Computed values

LDA run on 4Ha-tantalum(IV) selenide finished: average DOS within approximately ±0.4 eV of the Fermi level = 0.681 states/eV per atom
evGW0@r2SCAN run on zinc metasilicate [Ibam, orthorhombic], Sn atom occupying a Si lattice site (Sn(Si)), 25% Sn doping finished: calculated largest spacing between adjacent energy levels near the Fermi level = 5.702 eV, calculated E_gap (HOMO-LUMO) = 5.702 eV
LDA run on L12 TiPd₃ [Pm-3m, cubic] finished: average DOS within approximately ±0.4 eV of the Fermi level = 0.925 states/eV per atom
r²SCAN run on K₂VBr₆, (111) slab, film thickness ~12 Å, plane indexed on the ordered lattice, Ag replacing the outermost K atoms finished: total magnetic moment per atom = 0.11 μ_B/atom
HSE run on Sr7Ag3 [P63mc], In substituting for Ag, 1 in 12 finished: energy of substitution = -0.28 eV
WC run on TaNbRu₄Co₂ [Pmm2, orthorhombic], neutral antisite Co on the Ta sublattice (Co(Ta)), 32-atom host supercell finished: average DOS within approximately ±0.4 eV of the Fermi level = 1.186 states/eV per atom, spin polarization near E_F = -2.92 %, cell spin magnetic moment = 2.683 μ_B, maximum atom-resolved spin moment = 1.186 μ_B
PET-OMat-S (machine-learned potential) run on MnFeAs [F-43m], (110) surface, 5.7 Å film finished: surface energy = 1.52 J m-2
PET-OMat-S (machine-learned potential) run on Hg₂Mo₂Ni₃Ir [I4mm, tetragonal] finished: compression modulus = 165 GPa
r²SCAN run on MgSnN2, (100) film, about 9 Å thick ({10-10} on the underlying hexagonal axes), with Pb for the outermost Sn (remark: doubtful: the gap is so narrow that the bands may be crossed or inverted) finished: calculated energy band gap = 0.14 eV
HSE run on Ca₂Ir₄ZnGe₃ [P-4m2, tetragonal], neutral Ca vacancy (V(Ca)), supercell size: 30 atoms, reference: pure elements (remark: doubtful: it includes the strain energy of another functional's geometry) finished: E_form = 3.71 eV
r²SCAN run on SrYAgSe3 [Cmcm], S substituting for Se (5-fold site), 1 in 18 finished: energy of substitution = -0.19 eV
HSE run on neptunium phosphide [Pm-3m, cubic] finished: total magnetic moment per atom = 1.93 μ_B/atom